## K3YF6 [P21/c]
r2SCAN0 results
high-frequency dielectric constant: 1.87
frequency of the lowest Γ-point optical mode: 37 1/cm
ω_max(Γ) with LO–TO splitting: 480 1/cm